Si(100)-(2×1), with one H on each dimer atom, then modified (added HF: 5.1 per nm²), recoil ejection of SiF3 from the surface, kick along the outward normal to the group SiF3 as a whole, which has 1 Si-Si bond to the surface and whose Si lies 1.48 Å below the highest atom, 1.18 nm² cell at 0 K, one trajectory after a recoil of 5.412 eV by r2SCAN molecular dynamics -> force on SiF3 at 298.3 fs (positive back toward the surface) 0.00 eV/Å, force on SiF3 at 430.3 fs (positive back toward the surface) -0.10 eV/Å
(101) face of α-cristobalite (SiO2) bearing 4.9 single silanols (≡Si–OH) per square nanometre, reaction B-O-H* + GaMe3 → B-O-GaMe2* + CH4 (next cycle's ligand exchange; following O-H* + BCl3 → O-BCl2* + HCl and then O-BCl2* + H2O → O-BCl(OH)* + HCl and then O-BCl(OH)* + H2O → O-B(OH)2* + HCl; the grafted B is bonded to one O of the surface), periodic cell with a 1.63 nm² cross section by transition-state theory on HSE06-D3(BJ)//r2SCAN+rVV10 with a ωB97M-V cluster correction (remark: r2SCAN+rVV10 missed its lab check on barriers) -> log10 of the pseudo-first-order rate constant (s⁻¹) for reaction of a free site with the gas at 1 Torr and 100 °C -3.5, log10 of the pseudo-first-order rate constant (s⁻¹) for reaction of a free site with the gas at 1 Torr and 200 °C -2.8, log10 of the pseudo-first-order rate constant (s⁻¹) for reaction of a free site with the gas at 1 Torr and 300 °C -2.3, log10 of the pseudo-first-order rate constant (s⁻¹) for reaction of a free site with the gas at 1 Torr and 400 °C -1.9, lg(k/s⁻¹) for passage over the barrier from the adsorbed state at 100 °C -1.3, lg(k/s⁻¹) for passage over the barrier from the adsorbed state at 200 °C 1.7
Cl_O in amorphous In-Ga-Zn-O (In:Ga:Zn = 1:2:1), at an O site with original bond lengths of 1.93, 1.94 and 2.01 Å (Zn–O) and 2.02 Å (Ga–O) by HSE06 (relaxed in HSE06) (remark: a learned potential made the glass; not checked against measurements; one site in one model) -> Fermi level, counted upwards from the conduction band minimum, at which the ion takes two electrons and parts into a neutral O vacancy and a distant ion (charge +1) 0.95 eV
interstitial oxygen near the interface between amorphous HfO2 and the underlying amorphous In2O3, a-HfO2, 0.0 Å from interface 1, neighbours 1 Hf + 2 O at q = +2, 2 Hf + 1 In at q = -2 by r²SCAN (remark: one site in one model; one charge is only metastable; not converged with the cell's size; the same calculation in HSE06 missed its lab check) -> thermodynamic transition level ε(0/-1) relative to the valence band maximum of amorphous In2O3 1.29 eV
vacancy-compensated Sr-doped Hf0.5Zr0.5O2 (monoclinic, P21/c) with 3.12% Sr on cation sites and 1.56% vacancies on O sites, Zr16Hf15SrO63 SQS supercell, one configuration, matched to the polar phase's (001) plane at 0% biaxial strain, own lowest-energy orientation by HSE06 on r2SCAN+rVV10 geometries (remark: not checked against measurements) -> highest occupied state relative to that of the polar Pca2_1 film (anion alignment) -0.03 eV, ΔE_CBM vs polar Pca21 film (anion alignment) 0.17 eV
a free-standing (101) film of 6 cation layers cut from polar orthorhombic (Pca21) Hf0.5Zr0.5O2, polar axis c, Hf and Zr in alternate planes, with 1 × (OH⁻ added on the positive face and H⁺ added on the negative face) per 37 Å² cell by r2SCAN on r2SCAN+rVV10 geometries (remark: not checked against measurements; the bare film is only metastable) -> total-energy change per pair of compensating surface charges, relative to the bare film, with H2O consumed (negative if favored) -2.769 eV
rock-salt PbSe, Ge_{Se}, μi = μi(pure element) for every species by r2SCAN+rVV10 with HSE06 band edges (remark: not checked against measurements) -> formation energy ΔEf with the Fermi level at the center of the bandgap 2.77 eV, favoured charge state with the Fermi energy at the middle of the band gap -2 e
isolated Ga adatom on the bare RuAl(110) surface by transition-state theory on RPBE with rev-vdW-DF2's prefactor (remark: the same calculation in r2SCAN+rVV10 missed its lab check on barriers) -> surface-diffusion hop rate per path, second-lowest-barrier direction, 25 °C 0.97 s⁻¹, surface-diffusion hop rate per path, second-lowest-barrier direction, 100 °C 330 s⁻¹, surface-diffusion hop rate per path, second-lowest-barrier direction, 250 °C 260000 s⁻¹, surface-diffusion hop rate per path, second-lowest-barrier direction, 400 °C 1e+07 s⁻¹
monoclinic HfO2 [#14], Y_{Hf}–S_{O} center, charge 0, spin 1/2, on the O site with 3 Hf at a mean 2.08 Å, about C1 symmetry, nucleus: O with 3 Hf at 2.08 to 2.15 Å, 2.56 Å from the atom with the most spin by HSE06 (remark: this charge is never the stable one) -> a_iso(¹⁷O) -8.03 MHz, ¹⁷O anisotropic HFCC A_aniso (A∥ = A_iso + 2A_aniso) -5.47 MHz, ¹⁷O nuclear quadrupole coupling e²Qq/h -1.40 MHz, quadrupole asymmetry parameter 0.88, N↑ − N↓ in the atom's Voronoi cell 0.032 electrons, s-orbital spin population in the atom's PAW sphere 0.001 electrons
Na-for-W substitution in amorphous Ru46W28N26, mean of the per-site values by RPBE on r2SCAN geometries (remark: not checked against measurements; a learned potential made the glass; only 1 site gave a value; sites were chosen for an easy hop of the host's atom) -> binding energy to a neighboring W vacancy (positive = attractive) -0.57 eV, migration energy for exchange with a neighbouring W vacancy 0.17 eV, relative activation energy for vacancy hopping vs W (barrier difference less binding) -0.65 eV
SiCl3N(C(CH3)(NCH3))(CH3) adsorbed on Co/Si-terminated CoSi2(110) by rev-vdW-DF2 (remark: this method missed its lab check; a lower, chelated state may have been missed) -> surface binding energy of the adsorbate, Eb (negative if bound) -0.73 eV, E_f vs. CH4(g), NH3(g), SiH4(g), HCl(g) and H2(g) 0.73 eV
NbOI2-structured monolayer NbOF2, in a form with the cell's two metals shifted opposite ways, on the polar form's lattice by LDA (remark: not checked against measurements; rough, as the gap is nearly or fully closed; it has no polar well) -> E − E_polar -0.13 meV per 8-atom cell
pristine MgO(100), band of the antisymmetric C-H stretch of CH3 bonded to Si (4 modes per cell) at the reacting site after the step SiMe3(NMe2) → SiMe3* + NMe2*, lateral cell size 1.4 nm² by HSE06-D3(BJ) (remark: not checked against measurements; the product may have lower forms) -> IR intensity per cell with the field normal to the surface 2.6 km/mol
P substituted for one Ti atom 4.2 Å below the TiN(100) surface by r2SCAN+rVV10 on rescaled rev-vdW-DF2 geometries (remark: the same calculation in rev-vdW-DF2 missed its lab check on pure metals) -> E_form(P_Ti) with respect to PH3(g) − 3/2 H2(g) and solid Ti 6.27 eV
bare Ni(111) surface, ordered monolayer of the carboxylic acid C11H5F17O2 (R-COOH → RCOO* + ½ H2, R = 1H,1H,2H,2H-perfluorodecyl), grafting density 3.21 molecules/nm², 1 per simulation cell by BEEF-vdW on rev-vdW-DF2 geometries (remark: not checked against measurements; uncertain by about 0.2 μB) -> change in the ferromagnetic slab's spin magnetic moment on monolayer formation 0.1 μB per molecule
bilayer of α-In2Se3-type Al2Se3 (fourfold side down) in AbBcA CbBaC stacking, bottom-up stacking notation, uppercase anions by HSE06 on r2SCAN+rVV10 geometries (remark: not checked against measurements) -> valence band edge relative to the vacuum level above the top surface (at 0.24 of the distance from Γ to M) -7.110 eV, fraction of the VBM state localized on layer 1 from the bottom 0.00 %, fraction of the VBM state localized on layer 2 from the bottom 100 %, EC(M) − E_vac,top -6.678 eV, fraction of the CBM state localized on layer 1 from the bottom 100 %, fraction of the CBM state localized on layer 2 from the bottom 0.00 %
pre-reaction complex of the gas-phase protolysis In(CH3)3 + PH3 → In(CH3)2(PH2) + CH4, total electron spin 0 by ωB97M-V//ωB97X-D3(BJ) (remark: not checked against measurements) -> 298 K enthalpy referenced to the isolated reactants -26.5 kJ mol⁻¹
fluorinated α-phase Al2O3(0001) with 10.2 F per square nanometre, reaction Al(acac)* + F* + Sn(acac)2(g) → Al(acac)2* + SnF(acac)(g) at a top Al atom (originally bonded to 3 F and 3 O), reconstructed surface, 1.37 nm² cell by RPBE//r2SCAN+rVV10 (remark: not checked against measurements; crowded by its periodic images; the surface has many rebuilt forms, and lower ones may exist) -> reaction energy of ligand uptake 0.28 eV
gas-phase insertion ScCp2Cl + SiCl2 → Sc(SiCl3)Cp2 by collision-limit rate theory on r2SCAN-D4//ωB97X-D3(BJ) (remark: the same calculation in ωB97M-V missed its lab check on rates; no saddle was found, and the real rate may be far lower; may be far slower at low pressure; the bond is only partly broken in the product) -> upper bound on log10 k_HPL at 100 °C (k in cm³/molecule/s) -9.6, upper bound on log10 k_HPL at 200 °C (k in cm³/molecule/s) -9.5, upper bound on log10 k_HPL at 300 °C (k in cm³/molecule/s) -9.5, upper bound on log10 k_HPL at 400 °C (k in cm³/molecule/s) -9.4
HfO2/SiO2/Si(001), O atom (bonded to 3 Hf at 2.00 to 2.12 Å; 2.6 Å from the defect's centre; 4.5 Å into the amorphous HfO2 from the SiO2/HfO2 interface nearest the channel's upper face) at an O vacancy (charge +2; 3.5 Å into the amorphous HfO2 from the SiO2/HfO2 interface nearest the channel's upper face) in a stack by HSE06 ΔSCF (remark: atoms' shifts narrowly missed their lab check; one small model of the interface; atoms move off their sites; the defect has rebonded away from its first site; a final state kept from drawing electrons into an empty level) -> defect-induced shift in the O 1s binding energy of the same atom 0.16 eV
cubic GaSb [#216], Mg_Ga substitutional defect at a 90° Shockley partial with Sb core, Burgers vector 1/6⟨112⟩, line along ⟨110⟩, glide plane (111), core structure: glide set, with the double-period reconstruction, one defect per 17.3 Å of line by dielectric-dependent r2SCAN hybrid on r2SCAN geometries (remark: the same calculation in r2SCAN missed its lab check in Si; includes the potential of a charged line, which depends on the cell; an electronic state is unsure) -> Eb to the dislocation (q = -1, Eb > 0 attractive) 0.65 eV
non-crystalline In–Ga–Zn oxide with [In]:[Ga]:[Zn] = 4:1:1, O atom (bonded to 2 In and 1 Ga; 2.82 Å from the defect) at interstitial H (charge -1; as a hydroxyl; nearest metals Ga at 2.4 Å, In at 2.7 Å, In at 2.7 Å, In at 2.9 Å and In at 3.1 Å) by r²SCAN (remark: such values missed their lab check; a learned potential made the glass; metals trap two of the electrons, and in HSE06 such forms are almost never as stable as charge +1; includes a lasting rearrangement of the glass) -> C_Q (e²qQ/h) of ¹⁷O 5.15 MHz, η (EFG) 0.35
β-Si3N4(0001) with 6.0 Si-H and 6.0 NH per nm², etch step (*N)2(*NH)SiH + HF(g) + HF(g) → (*N)2SiHF···*NH2 + HF(g) (HF adding across the Si-N back bond (to *NH), with a second HF as the proton's relay), periodic slab with a lateral area of 1.50 nm² by HSE06-D3(BJ)//r2SCAN+rVV10 -> calculated pre-reaction bandgap of the thin slab with surface states 4.92 eV, vacuum-referenced highest occupied eigenvalue of the slab prior to the step -5.74 eV, lowest unoccupied level of the slab relative to the vacuum level before reaction -0.82 eV, calculated E_gap (thin slab, incl. surface states, TS) 4.98 eV, calculated electronic band gap of the thin slab model at the end of the step, including surface states, with any evolved gas removed 4.98 eV, highest occupied energy level of the slab relative to vacuum after the reaction step and removal of any gaseous product -6.05 eV
aqueous reaction of water with the AlP model cluster Al(OH)2(H2O)-PH2 that breaks the Al–P bond, 3 extra explicit H2O, pure water, hydrolysis reaction by ωB97M-V/SMD//B3LYP-D4 (remark: this method missed its lab check; the change with temperature is unreliable; the metal has fewer neighbors than in many solids, so may react far more easily than its film; the metal may hold too few waters; ωB97M-V's barriers on metals are below measured ones) -> ΔG‡ at 80 °C (maximum rise in G from the reactants or any prior minimum) 48.2 kJ mol⁻¹, log₁₀(k_TST/s⁻¹) per bond (pure H₂O, 80 °C) 5.7, ΔG‡ at 160 °C (maximum rise in G from the reactants or any prior minimum) 57.7 kJ mol⁻¹, log₁₀(k_TST/s⁻¹) per bond (pure H₂O, 160 °C) 6.0